r2SCAN meta-GGA run on NiAu4Cu5 [P4/mmm], (110) surface, 7.9 Å film finished: work function φ = 4.91 eV
PBEsol+DMFT run on CuTi2Te4 [I41/amd], In substituting for Cu, 1 in 4 finished: largest long-lived d-shell local moment in the paramagnetic state = 0.534 μB, maximum equal-time d-shell moment = 1.644 μB